Within r2SCAN, cesium tetrafluoroarsenate(III) (P2_1) (remark: signs depend on the cell's orientation) is found to have a Pockels tensor component r22 of -0.84 pm/V, a Pockels tensor component r43 of 0.71 pm/V, a Pockels tensor component r12 of 0.58 pm/V, a Pockels tensor component r32 of -0.50 pm/V, a Pockels tensor component r41 of -0.32 pm/V and a Pockels tensor component r63 of -0.31 pm/V.